First-principles data

When a free-standing (001) slab of polar orthorhombic (Pca21) ZrO2 with 6 cation layers (polar c axis, 1×2 cell, 2 OH⁻ on the P+ face and 2 H⁺ on the P− face, 2 Y_Zr + 1 V_O per 53 Å² cell, Y in the outermost cation layer of the P− face) is calculated with one-shot HSE06 on r2SCAN+rVV10 orbitals and geometries (remark: the same calculation in r2SCAN+rVV10 missed its lab check; includes a lasting rearrangement of the host; the doped film is only metastable with the dopants in the middle; includes a rearrangement of a face with the dopants in the middle), the yttrium segregation energy with respect to the slab center (negative values favor segregation) is -0.185 eV per Y.